First-principles data

Task: estimate the r2SCAN+rVV10 result for a C atom (in CHO2; bonded to H and 2 O) of reacted HCOOH (split into CHO2 (on La) and H (on O)) on hexagonal La2O3(0001) hydroxylated to 10.0 OH groups/nm² (coverage = 0.83/nm2) (remark: one of several forms of this termination; the surface is metastable, as it has a lower form; other products may be lower).
Answer: bond length C-H 1.11 Å, shortest bond length C-O 1.24 Å, longest bond length C-O 1.28 Å and height above the adsorbate-free surface's top heavy atom 1.8 Å

Q: What does HSE06 on r2SCAN+rVV10 geometries give for polar orthorhombic (Pca21) Hf0.5Zr0.5O2 with uncompensated vacancies on 1.56% of the O sites (clamped to the polar phase's (111) plane at -2% biaxial strain, in its own lowest orientation, one quasi-random Hf16Zr16O63 cell) (remark: not checked against measurements)?
A: The energy relative to the polar Pca21 film is -0.4 meV per formula unit.

Task: estimate the r2SCAN+rVV10 result for the etch step (*Ge)(*GeH)2Ge(OH) + HF(g) → (*GeH)2GeF(OH) + *GeH (HF breaking the Ge-Ge back bond) on H-terminated Ge(110) (one H per surface Ge atom) (1.36 nm² slab model).
Answer: zero-point correction to the activation barrier (from the adsorbed state) -0.07 eV, zero-point correction to the transition-state energy (relative to the separated reactants) 0.01 eV, zero-point correction to the adsorption energy before reaction 0.08 eV and zero-point correction to the reaction energy (from the separated reactants to the product) 0.00 eV

Q: What does LAK on r2SCAN+rVV10 geometries give for Mo-site-doped 2H-MoS2 (P63/mmc) with an atomic ratio V/(Mo + V) of 3.12% (5.8×10²⁰ cm⁻³) (bulk layered material, ordered neutral dopants, lattice constants fixed at pristine r2SCAN+rVV10 values, SOC neglected) (remark: the same calculation in HSE06 missed its lab check)?
A: The optical effective mass of the holes is 0.857 m_e and the unscreened plasma energy is 0.963 eV.

Q: What does PBE0-D3(BJ)//ωB97X-D3(BJ) give for the gas-phase protolysis TaH3Cp2 + CH3C(O)OH → TaH3(CH3C(O)O)Cp + CpH (remark: the same calculation in ωB97M-V missed its lab check on transition metals' reaction enthalpies)?
A: The reaction enthalpy at 298 K is 80.9 kJ/mol.

Q: What does r²SCAN give for Pt on Si's site with added H near the interface of Si3N4 on Si(001) (3.9 Å into the Si from interface 1) (remark: one site in one model; not checked against measurements)?
A: The binding energy (positive if bound) relative to a free H atom (Fermi level at the CBM of Si) is 2.40 eV.

Q: What does r2SCAN+rVV10 give for an O atom (in H3O2Si; bonded to O and Si) of the adsorbed product of the step O-SiH3* + H2O2 → O-SiH2(OOH)* + H2 (earlier: SiH3(NiPr2) binds at O-H and loses NiPr2 as HNiPr2) on (101) surface of α-cristobalite SiO2 with a single-silanol density of 4.9 nm⁻² (coverage = 0.61/nm2) (remark: the product may have lower forms)?
A: The bond length O-O is 1.47 Å, the bond length O-Si is 1.66 Å and the height above the adsorbate-free surface's top heavy atom is 2.1 Å.

Task: estimate the r2SCAN+rVV10 result for the band of the wag of SiH2 bonded to N and O (mixed with the scissor of SiH2 bonded to N and O; one mode per cell) at the reacting site before the step O-SiH2(NEt2)* + H2O → O-SiH2(OH)* + HNEt2 (earlier: SiH2(NEt2)2 binds at O-H and loses NEt2 as HNEt2) on InGaZnO4 (amorphous, surface OH: 6.9 nm⁻²) (A_cell = 1.2 nm²) (remark: not checked against measurements; one small patch, and a learned potential made the glass).
Answer: infrared intensity (per cell, field normal to the surface) 0.0 km/mol

Q: What does RPBE//r2SCAN+rVV10 give for the reaction Zr* + 4 F* + 4 HI(g) → ZrI4(g) + 4 HF(g) at the added Zr atom (originally bonded to 6 F) on β-ZrF4(100) with one extra ZrF4 unit (A = 1.54 nm² per surface cell) (remark: r2SCAN+rVV10 missed its lab check on which materials etch)?
A: The overall reaction energy per atom removed is 1.19 eV.

Task: estimate the HSE result for a complex of an yttrium-for-zirconium substitution and a chlorine-for-oxygen substitution in monoclinic zirconium dioxide (P2_1/c) (charge +1, spin 1/2, on the O site with 3 Zr at a mean 2.09 Å, about C1 symmetry, nucleus: Zr with 6 O at 2.04 to 2.23 Å and 1 Cl at 2.57 Å, 4.92 Å from the atom with the most spin) (remark: this charge is never the stable one; the isotropic part is numerically unsure by about 3 MHz; the isotropic part lacks core polarization).
Answer: principal ⁹¹Zr hyperfine value (smallest in size) -6.16 MHz, principal ⁹¹Zr hyperfine value (middle in size) -6.55 MHz and principal ⁹¹Zr hyperfine value (largest in size) -16.7 MHz

Task: estimate the r²SCAN result for a complex of a nitrogen-for-oxygen substitution and a calcium-for-yttrium substitution in cubic yttria (Ia-3) (charge +3, C1 symmetry, local vibrational mode: the highest of 3) (remark: its lab check passed, but had no case like this).
Answer: isotope shift of the harmonic wavenumber (¹⁵N in place of ¹⁴N at the defect's N) -21.4 cm-1

Q: What does HSE06 on r2SCAN geometries give for an In atom (bonded to 6 O; 2.07 Å from the defect) at an O vacancy (charge +2; the missing O was bonded to 2 In and 2 Zn; nearest metals In at 2.1 Å, Zn at 2.4 Å, In at 2.6 Å, Zn at 2.8 Å and Zn at 2.8 Å) in non-crystalline In–Ga–Zn oxide with [In]:[Ga]:[Zn] = 5:1:3 (remark: such values missed their lab check, which had only other elements; a learned potential made the glass; includes a lasting rearrangement of the glass)?
A: The quadrupole coupling C_Q of ¹¹⁵In is -281 MHz.